Crystal; Space group; Case; Theory; Remark; Result
Ru; P63/mmc, no. 194; silicon as a solute on the (0001) face, one Si atom for each 8.1 Å of step, square-microfaceted close-packed A step, on a non-reconstructed (01-19) vicinal face whose terraces average 10.5 Å across and are bounded alternately by A and B steps, measured from Si embedded mid-terrace in place of an outermost-layer Ru atom; DFT-PBEsol; not checked against measurements; "site energy of the solute embedded in the step edge in place of one ruthenium atom -0.40 eV; site energy for substitution of a top-layer Ru atom at the foot of the step 0.49 eV; energy of the adatom site at the step, with the extra Ru atom at its bulk chemical potential -0.33 eV; terrace adatom site energy E_site (bulk reference for the extra host Ru atom) 0.88 eV"
an isolated pair of neutral Rb and Ag atoms; -; lowest electronic state found, relative to the separate atoms; scalar-relativistic PBE0; not checked against measurements; "pair interaction energy at an interatomic distance of 0.7 Å 866.5 eV; pair interaction energy at an interatomic distance of 0.8 Å 529.6 eV; pair interaction energy at an interatomic distance of 0.9 Å 322.1 eV; pair interaction energy at an interatomic distance of 1 Å 198.9 eV; pair interaction energy at an interatomic distance of 1.1 Å 126.0 eV; pair interaction energy at an interatomic distance of 1.2 Å 81.55 eV"
Σ11 [1-10] (995)_1/(-3 -3 13)_2 asymmetric tilt boundary in an fcc Rh bicrystal; -; -; DFT-PBEsol; "not checked against measurements; a lower structure may exist; the work of separation may be too high; may not be converged; may depend on the cell's size"; work of separation, W_sep 4.49 J/m^2
zircon (ZrSiO4); -; F_O, net charge +1 e; DFT-r2SCAN; -; "QTAIM charge of a single Si atom 1.7 Å away from the defect centre 3.19 e; QTAIM charge of a single Zr atom 2.3 Å away from the defect centre 2.74 e; QTAIM charge of a single O atom 2.4 Å away from the defect centre -1.50 e; QTAIM charge of a single Zr atom 2.5 Å away from the defect centre 2.75 e; QTAIM charge of a single O atom 2.6 Å away from the defect centre -1.49 e; q_Bader(O) averaged over 2 atoms 2.7 Å from the defect center -1.49 e"